Compound; Space group; Functional; Lowest ω_opt(Γ) (< 0 if imaginary) [cm^-1]
Li₃AsS₃Te; R3m; MACE-MPA-0 (machine-learned potential); 60.66